First-principles data

tetragonal GaAl4As5(100) in I-4, d_slab = 9.0 Å by GGA-PBE (remark: doubtful: it includes the strain energy of another functional's geometry) -> surface energy σ 1.2 J/m^2
cubic MnTe2(001) in Pa-3, d_slab = 6.7 Å by GGA-PBE -> largest local spin magnetic moment μ_spin 3.423 μB